DFT results

crystal, symmetry, functional, ΔEf [eV atom⁻¹]
BiTeSe, C2/m, r2SCAN+rVV10, -0.28
TbNi3B2, P6/mmm, r²SCAN, -0.47
Ca2Cu2Ga, Immm, GGA-PBEsol, -0.28
delafossite AuAlO2, R-3m, r²SCAN, -2.08
Ta4Al4Si2C9, P-3m1, r²SCAN, -0.37
Ag2MgCl4, Fd-3m, r2SCAN+rVV10, -1.28
Sr4Nb5O15, C2/m, r²SCAN, -3.12
PdAsP, Pbcn, r²SCAN, -0.32